Simulation summary

compound, system, method, remark, result
F-43m SiGe with [Al_Si] = 1.5×10²¹ cm⁻³ (6.25% of Si sites), "ordered alloy, periodic array of neutral dopants, at the undoped r2SCAN lattice, no spin-orbit coupling", r2SCAN, the same calculation in HSE06 missed its lab check, "computed bandgap shift of the undoped host with the same number of holes and a uniform compensating background 0.032 eV; hole optical effective mass (undoped host, same hole concentration, jellium background) 0.349 m0; unscreened plasmon energy of the undoped host at matched hole density in a homogeneous neutralizing background 2.41 eV"
cubic In2O3 (space group Ia-3) in which F replaces 2.08% of the O atoms (9.5×10²⁰ cm⁻³), "periodic array of neutral dopants, at the undoped r2SCAN lattice, no spin-orbit coupling", LAK on r2SCAN geometries, the same calculation in HSE06 missed its lab check, computed change in E_g on adding as many electrons to the undoped host in jellium -0.006 eV; blue shift of the absorption edge of the undoped host at the same electron concentration in jellium 1.180 eV; optical mass m_opt with the donors replaced by host atoms and jellium at the same free-electron count 0.392 m0; Drude plasma frequency of the pristine host with the same electron concentration and a uniform compensating background 1.83 eV
F-43m 3C-SiC with Al impurities filling 3.7% of the Si sites (N_Al = 1.8×10²¹ cm⁻³), "periodic array of neutral dopants, at the undoped r2SCAN lattice, no spin-orbit coupling", LAK on r2SCAN geometries, the same calculation in HSE06 missed its lab check, "computed bandgap shift of the undoped host with the same number of holes and a uniform compensating background 0.049 eV; hole optical effective mass (undoped host, same hole concentration, jellium background) 0.718 m0; unscreened plasmon energy of the undoped host at matched hole density in a homogeneous neutralizing background 1.85 eV"
antimony-doped 4H-SiC (P6_3mc) containing 1.3×10²¹ cm⁻³ of substitutional Sb_C (2.78% of that sublattice), "periodic array of neutral dopants, site beside 4 Si (hexagonal), at the undoped r2SCAN lattice, site symmetry 3m, no spin-orbit coupling", TASK on r2SCAN geometries, "the same calculation in HSE06 missed its lab check; another form is close in energy, and other methods may prefer it", computed change in E_g on adding as many electrons to the undoped host in jellium -0.035 eV; optical mass m_opt with the donors replaced by host atoms and jellium at the same free-electron count 0.427 m0; Drude plasma frequency of the pristine host with the same electron concentration and a uniform compensating background 2.08 eV
"7.6×10²⁰ cm⁻³ P-doped SiC (polytype 3C, F-43m, C-site dopant fraction 1.56%)", "periodic array of neutral dopants, at the undoped r2SCAN lattice, no spin-orbit coupling", TASK on r2SCAN geometries, the same calculation in HSE06 missed its lab check, computed change in E_g on adding as many electrons to the undoped host in jellium -0.023 eV; optical mass m_opt with the donors replaced by host atoms and jellium at the same free-electron count 0.321 m0; Drude plasma frequency of the pristine host with the same electron concentration and a uniform compensating background 1.80 eV
2H-WS2 (P63/mmc) with Br on 6.25% of the S sites (2.3×10²¹ cm⁻³), "bulk layered crystal, periodic array of neutral dopants, at the undoped r2SCAN+rVV10 lattice, no spin-orbit coupling", r2SCAN on r2SCAN+rVV10 geometries, the same calculation in HSE06 missed its lab check, computed change in E_g on adding as many electrons to the undoped host in jellium -0.011 eV
InGaZnO4 (R3m) with Sc on 25% of the Zn sites (3.1×10²¹ cm⁻³), "crystal with Ga and Zn in separate layers, periodic array of neutral dopants, at the undoped r2SCAN lattice, no spin-orbit coupling", HSE06 on r2SCAN geometries, this method missed its lab check, computed change in E_g on adding as many electrons to the undoped host in jellium -0.244 eV; blue shift of the absorption edge of the undoped host at the same electron concentration in jellium 1.878 eV; optical mass m_opt with the donors replaced by host atoms and jellium at the same free-electron count 0.610 m0; Drude plasma frequency of the pristine host with the same electron concentration and a uniform compensating background 2.63 eV
Si3Ge (P-4m2) doped with tellurium to 7.5×10²⁰ cm⁻³ (2.08% of the silicon sites), "ordered alloy, periodic array of neutral dopants, site beside 2 Si and 2 Ge, at the undoped r2SCAN lattice, site symmetry mm2, no spin-orbit coupling", TASK on r2SCAN geometries, "the same calculation in HSE06 missed its lab check; another form is close in energy, and other methods may prefer it", computed change in E_g on adding as many electrons to the undoped host in jellium -0.044 eV